{"formula": "orthorhombic Mg2InGa4", "sg": "Imm2, orthorhombic", "xc": "DFT (r2SCAN)", "average volume per atom [Å3/atom]": 19.9}